Calculated properties

## [Cu(C₂H₂N₃)₂]− in water, linear, singlet, ligand bound by 2 ring N; ligand, in any protonation state: 1,2,4-triazole
B3LYP-D4/C-PCM with no outer waters results
harmonic wavenumber of the highest-frequency mode: 3244 cm-1

## gas-phase dissociative electron attachment e⁻ + WOCl4(NCMe) → WCl4(NCMe)⁻ + O, NCMe: acetonitrile
r2SCAN-D4//ωB97X-D3(BJ) results
remark: not checked against measurements
thermochemical onset at 0 K: 4.28 eV

## bare monoclinic ZrO2(-111), surface Zr atom (bonded to 6 O, and to O of the adsorbate; 1.1 Å below the adsorbate-free surface's top heavy atom; one of 2 alike) beside the adsorbed product of the step MoO2Cl2 → MoO2Cl* + Cl*, coverage 0.75 per nm²
r2SCAN ΔSCF on r2SCAN+rVV10 geometries results
remark: its lab check passed, but had no case like this; the product may have lower forms; less sure for a transition metal in a compound
EB(Zr 3d5/2) − EB(substrate Zr 3d5/2): -0.09 eV
Zr 3d5/2 XPS shift due to initial-state effects, measured from the substrate's own peak: -0.16 eV
final-state relaxation term in BE(Zr 3d5/2) − BE(substrate Zr 3d5/2): 0.07 eV

## third transition state for Si–O bond cleavage in SiF₃-OSiH₃ (SiO₂ cluster model) by H₂SO₄ in water, 3 further explicit waters, etchant at 1 mol/L, its parts already together, associative path; at this point: Si-O breaks
ωB97M-V/SMD//B3LYP-D4 results
Wiberg index of the scissile Si–O bond to the leaving group: 0.20
partial charge on the central Si from IAO population analysis: 2.08 e
q_IAO(leaving O): -0.86 e

## InGaZnO₄ (amorphous, low density, 4.75 g/cm³), In atom (bonded to 6 O; 2.80 Å from the defect) at interstitial H (charge -1; as a hydroxyl; nearest metals In at 2.5 Å, Zn at 2.5 Å, In at 2.8 Å, Ga at 2.9 Å and In at 3.0 Å)
LAK on r2SCAN geometries results
remark: such values missed their lab check, which had only other elements; a learned potential made the glass; metals trap two of the electrons, and in HSE06 such forms are almost never as stable as charge +1
C_Q (e²qQ/h) of ¹¹⁵In: -112 MHz

## tetragonal (P42/nmc) HfO2, clamped to the polar phase's (111) plane at 0% biaxial strain, in its own lowest orientation
r2SCAN+rVV10 results
remark: this method missed its lab check
ΔE relative to the polar Pca2_1 film: 81.8 meV per formula unit

## amorphous SiO2 with 4.1 OH per nm², carrying the product of O-H* + Mo(C6H6)2 → O-Mo(C6H6)(C6H6·H)*, reaction Mo(C6H6)(C6H6·H)* + H2 → MoH(C6H6)(C6H6·H)* + H* (with that H on an atom that held the fragment, and then MoC12H14 leaves to the gas), 1.45 nm² periodic slab, gas held at 10 Pa
transition-state theory on optB88-vdW//r2SCAN+rVV10 results
remark: not checked against measurements; a lower path may exist; one patch of a glass that a learned potential made; the precursor's own reaction is doubtful; the slab has a lower form; with estimated vibrations
Arrhenius activation energy at 250 °C, relative to the adsorbed state: 0.68 eV
log10(k/s⁻¹) from the adsorbed state at 250 °C: 5.1
log10 of the back-reaction rate constant in s⁻¹ at 250 °C: 8.1
log10 of the fraction of impinging molecules that react at 250 °C: -11.4

## hydrogen-covered silicon (001) 2×1 surface, reaction C (second layer) + Si (top layer) → C (top layer) + Si (second layer) (direct exchange between the top two layers; the two bonded atoms swap places directly, with no adatom or vacancy to help), 2.36 nm² surface cell
HSE06-D3(BJ)//r2SCAN+rVV10 with a ωB97M-V cluster correction results
remark: not checked against measurements
ΔrE: -0.38 eV

## wurtzite zinc oxide, interstitial P atom
r2SCAN with HSE06 band edges results
remark: a lower state may be missing; an unsure finite-size correction; the host's gap may be too narrow; the carriers probably lie mostly on the host's atoms; the guest may have taken a host atom's site
trap level Et − Ev (4+/5+): 1.95 eV
trap depth Ec − Et (4+/5+): 0.59 eV
trap level Et − Ev (+/4+): 2.06 eV
trap depth Ec − Et (+/4+): 0.48 eV

## *CCCC → *CCC + *C on RhSi(011) (MnP type, Si-terminated, cell axes b < a < c)
harmonic transition-state theory on r2SCAN+rVV10//rev-vdW-DF2 results
remark: the same calculation in rev-vdW-DF2 missed its lab check on barriers
log10 of the forward rate constant in s⁻¹ at 200 °C: -11.1
log10 of the forward rate constant in s⁻¹ at 300 °C: -7.0
log10 of the forward rate constant in s⁻¹ at 400 °C: -4.2
log10 kb (s⁻¹ per site, unit coverages) at 300 °C: 4.7

## SiHCH₃* decomposition to SiCH₃* + H* on the Si termination of C49-TiSi₂(021) in the a < c < b cell setting
r2SCAN+rVV10//rev-vdW-DF2 results
remark: the same calculation in rev-vdW-DF2 missed its lab check
activation energy from the adsorbed reactant: 0.37 eV

## Mo(110) (clean surface), C atom (bonded to H, N and C) of intact adsorbed pyridine, 0.89 nm⁻² coverage
r2SCAN ΔSCF on r2SCAN+rVV10 geometries results
remark: its lab check passed, but had no case like this
carbon 1s electron binding energy below the Fermi level after calibration against a single experimental peak: 285.14 eV

## amorphous Si3N4 with 4.3 NH2 and 4.3 NH per nm², reaction N-H* + Ru(EtCp)2 → N-Ru(EtCp)* + EtCpH (Ru(EtCp)2 = bis(ethylcyclopentadienyl)ruthenium) at a full inhibitor layer of butylamine (bound by BuNH2 → C4H11N*; 1.7 per nm²), less one molecule per cell,, 1.16 nm² cell, gas at 10 Pa
transition-state theory on HSE06-D3(BJ)//r2SCAN+rVV10 results
remark: not checked against measurements; an unconfirmed saddle; its edge-sharing tetrahedra may be unusually reactive; one patch of a glass that a learned potential made; the slab has a lower form; with estimated vibrations
Arrhenius activation energy at 250 °C, relative to the adsorbed state: 2.73 eV
log10(k/s⁻¹) from the adsorbed state at 250 °C: -13.4
log10 of the back-reaction rate constant in s⁻¹ at 250 °C: 10.8
log10 of the fraction of impinging molecules that react at 250 °C: -21.9

## Y-substituted wurtzite AlN (41.7% cation-site substitution), stress-free, Al₂₈Y₂₀N₄₈ SQS supercell, one configuration
HSE results
remark: not checked against measurements
cell length a: 3.418 angstrom
lattice parameter c: 5.194 angstrom

## amorphous InGaZnO_x (In/Ga/Zn molar ratio 4/1/1), In atom (bonded to 4 O; 3.10 Å from the defect) at an O vacancy (charge +2; the missing O was bonded to 3 In and 1 Ga; nearest metals In at 2.2 Å, Ga at 2.2 Å, In at 2.4 Å, In at 2.7 Å and Zn at 3.0 Å)
r²SCAN results
remark: such values missed their lab check, which had only other elements; a learned potential made the glass; includes a lasting rearrangement of the glass
C_Q (e²qQ/h) of ¹¹⁵In: -65 MHz
asymmetry ηQ of the quadrupole coupling tensor: 0.76

## aqueous cleavage of the Ge-O bond of GeF3-OSiH3 (a cluster model of SiGe's oxide) by H2O2 (keeping its O-O bond), 3 extra explicit H2O, [etchant] = 1 M, associative pathway
PBE0-D3(BJ)/SMD//B3LYP-D4 results
remark: this method missed its lab check
effective activation Gibbs energy at 25 °C (maximum rise above the lowest preceding minimum, reactants and off-path minima included): 43.4 kJ mol⁻¹
log₁₀(k_TST/s⁻¹) per bond (25 °C, [etchant] = 1 M): 5.2

## amorphous InGaZnO_x (In/Ga/Zn molar ratio 3/1/2), O atom (bonded to 2 In and 1 Ga; 2.96 Å from the defect) at an O vacancy holding two H (charge +2; as one H on metal and a hydroxyl; the missing O was bonded to 4 In; nearest metals In at 2.0 Å, In at 2.2 Å, In at 2.3 Å, In at 2.5 Å and Ga at 3.5 Å)
HSE06 on r2SCAN geometries results
remark: such values missed their lab check; a learned potential made the glass; includes a lasting rearrangement of the glass
nuclear quadrupole coupling constant C_Q of ¹⁷O: 4.86 MHz

## HCOOH* dissociation to COOH* + H* on CH₂CHCH₂/Rh(111) with 3.0 CH₂CHCH₂ species/nm², surface cell area 1.01 nm²
rev-vdW-DF2 results
TS C···H distance (bond cleavage): 1.17 angstrom
imaginary frequency of the transition state (magnitude, rigid slab): 290 cm-1
total net Bader charge of the adsorbed species in the TS geometry: -0.34 e
zero-point energy correction to the forward activation energy: -0.06 eV

## reaction cyclo[CH2CH2CH2CHCHCH]* → chd* + H* on Si-terminated tetragonal MoSi2(112), chd: 1,3-cyclohexadiene
optB88-vdW//rev-vdW-DF2 results
remark: not checked against measurements
energy change of the surface reaction, each species adsorbed on its own: -0.32 eV

## zinc-blende gallium phosphide, Hf substitutional on Ga
HSE results
remark: this method missed its lab check
highest stable defect charge state: 1 e
lowest stable charge state: -1 e

## [YF(H₂O)₇]2+ = [YF(OH)(H₂O)₆]+ + H+ (aqueous)
ωB97M-V/C-PCM//B3LYP-D4 with no outer waters and a literature proton hydration energy results
remark: the same calculation in ωB97M-V/SMD missed its lab check
pKa value at 25 °C: 6.3

## adsorbed gold cluster of 3 atoms on clean AlN(101̄0), most favorable adsorption geometry found, cluster unreacted with the surface
GGA-PBEsol results
remark: the same calculation in r2SCAN+rVV10 missed its lab check
island binding energy per atom with respect to well-separated adatoms (> 0 if bound): 0.68 eV
single-atom removal energy, referenced to an isolated adatom on the surface: 0.55 eV
energy per atom relative to the bulk metal: 0.76 eV
mean adsorption energy per atom relative to free atoms (positive = exothermic): 2.97 eV

## bromine-modified α-Al₂O₃(0001) (2.9 O/nm² of the bare surface replaced, each by 2 Br), reaction O(surface) + 2 HBr(g) → 2 Br(surface) + H2O(g), 1.37 nm² surface cell
rev-vdW-DF2//r2SCAN+rVV10 results
remark: not checked against measurements; a rebuilt layer, which a real surface needn't reach
integral reaction energy at this coverage, averaged from zero coverage: -1.54 eV
average ΔE of reaction over the coverage range from 0.7 per nm² to the present coverage: -1.50 eV

## the reaction NHNH* → 2 NH* on Hf/N-terminated HfN(100)
rev-vdW-DF2 results
remark: this method missed its lab check; the program warned about an electronic state
activation energy from the adsorbed reactant: 1.10 eV
energy of the activated complex relative to the reactant in the gas phase: -1.97 eV

## polar o-Hf₀.₂₅Zr₀.₇₅O₂ with 6.25% of the cations replaced by Sc and 1.56% of the O sites left vacant as compensation, fully relaxed, one Zr₂₃Hf₇Sc₂O₆₃ special quasirandom structure (SQS), single-domain, x_1 along the long axis and x_3 along P, with P referenced to fluorite
HSE results
remark: not checked against measurements
second-order elastic constant C44: 85 GPa
second-order elastic constant C55: 77 GPa
second-order elastic constant C66: 114 GPa

## reaction RuO(Cp)* → Ru(Cp)* + O* on Ru(10-11)
rev-vdW-DF2 results
remark: this method missed its lab check
activation energy from the adsorbed reactant: 0.15 eV

## gas-phase dissociation ZrCl2(NMe2)2⁻ → ZrCl2(NMe2) + NMe2⁻
ωB97M-V//ωB97X-D3(BJ) results
remark: not checked against measurements
reaction energy for dissociation at 0 K: 3.86 eV

## one zinc atom on free-standing monolayer 1H-MoSe₂ with one molybdenum vacancy
rev-vdW-DF2 on r2SCAN+rVV10 geometries results
remark: the same calculation in r2SCAN+rVV10 missed its lab check
adsorption energy at the most stable site, relative to the isolated atom (positive = bound): 2.43 eV
ETS (through-sheet penetration, free atom = 0): -2.43 eV
lowest-energy-site energy with respect to an adatom on the pristine monolayer: -2.29 eV
energy relative to an adatom on the pristine sheet at the transition state for passing through: -2.28 eV

## Zr2Ag (I4/mmm), r2SCAN structure
LAK + Boltzmann transport with a constant mean free path results
remark: the same calculation in r2SCAN missed its lab check; the mean Hall coefficient's sign depends on the scattering that is assumed
1/(e·abs(mean RH)) at 295 K: 8.02 ×10²² cm⁻³
ratio of Hall mobility to mean free path (in nm) at 295 K: 0.429 cm² V⁻¹ s⁻¹

## cubic W (tungsten) (Im3̄m), interstitial B atom
r²SCAN results
remark: not checked against measurements
relative formation energy of B (most stable site = 0): 0.00 eV

## HF adsorbed on Ru/Si-terminated CsCl-type RuSi(110)
RPBE//rev-vdW-DF2 results
remark: the same calculation in rev-vdW-DF2 missed its lab check on binding energies
harmonic-oscillator adsorption free energy at 10 Pa, 200 °C: 0.83 eV
harmonic-oscillator adsorption free energy at 10 Pa, 300 °C: 1.01 eV
harmonic-oscillator adsorption free energy at 10 Pa, 400 °C: 1.18 eV

## Si4O5N2 on Si(001), Si dangling bond (backed by three Si, a model of the Pb1 centre) with B in place of the Si near the interface, 1.1 Å into the Si from interface 2
r²SCAN results
remark: one site in one model; shallow levels aren't counted
equilibrium charge state for any Fermi level position in the Si gap: 0.00 e